Simulation summary

single-layer α-In2Se3-structured Ga2Se2Te with atomic planes Se/Ga/Se/Ga/Te from the bottom up, the polar form is the one with its fourfold metal below, uniform polarization reversal at fixed lattice, starting with the fourfold metal below and sixfold above, s is the path length over all atoms by r2SCAN+rVV10 (remark: not checked against measurements) -> electrostatic potential difference at s = 0.39 Å (top vacuum minus bottom vacuum) -0.75 V, electrostatic potential difference at s = 0.73 Å (top vacuum minus bottom vacuum) -0.61 V, electrostatic potential difference at s = 1.08 Å (top vacuum minus bottom vacuum) -0.40 V, electrostatic potential difference at s = 1.44 Å (top vacuum minus bottom vacuum) -0.19 V, electrostatic potential difference at s = 1.8 Å (top vacuum minus bottom vacuum) 0.00 V, electrostatic potential difference at s = 2.21 Å (top vacuum minus bottom vacuum) 0.19 V